Computed values

## orthorhombic MnNi2GaSn (space group Pnma, #62)
DFT (PBE) results
magnetic moment per atom: 0.0 μ_B/atom

## orthorhombic WVO4 (space group Cmmm, #65)
r2SCAN meta-GGA results
magnetic moment per atom: 0.4 μ_B/atom

## trigonal Ca3Co2Zn2P4 (space group P-3m1, #164)
DFT (PBE) results
magnetic moment per atom: 0.0 μ_B/atom

## orthorhombic Fe2Co3Pt3 (space group Fmmm, #69), with the lattice vectors of Fe2Co3Ni3
DFT (PBE) results
magnetic moment per atom: 1.3 μ_B/atom

## Cd2Mn2Nb2O9 (space group P-3c1)
r2SCAN meta-GGA results
magnetic moment per atom: 0.0 μ_B/atom

## tetragonal SrMnSi2 (space group I4/mmm, #139), at 8 GPa
DFT (PBE) results
magnetic moment per atom: 0.4 μ_B/atom

## orthorhombic CsLiMnO3 (space group Cmcm, #63)
PBE+U results
magnetic moment per atom: 0.0 μ_B/atom

## triclinic Ag5MnF8 (space group P-1, #2)
PBE+U results
magnetic moment per atom: 0.3 μ_B/atom

## trigonal TaNb2TiCo8 (space group P3m1, #156)
DFT-LDA results
magnetic moment per atom: 0.1 μ_B/atom

## CuSnO2 (space group Imma), -1% biaxial strain in the (100) plane
DFT (PBEsol) results
magnetic moment per atom: 0.1 μ_B/atom

## BiVBr6, sheet, +3% uniaxial strain along a shortest lattice vector, other dimensions held
WC results
magnetic moment per atom: 0.2 μ_B/atom

## V2O3 (space group Pnma)
DFT (PBE) results
magnetic moment per atom: 0.6 μ_B/atom